SnGeSe2, Bi substituting for Se (next to 2 Ge and 1 Sn) in a sheet, 1 in 16
functional: HSE06
remark: doubtful: it relaxed to a cell whose proportions differ from the given one's by over 8%
substitution energy: 1.83 eV

Y2BiO2 in I4/mmm, In_Y center, 1-in-10 replacement
functional: r2SCAN+D3(BJ)-ATM
substitution energy: 5.23 eV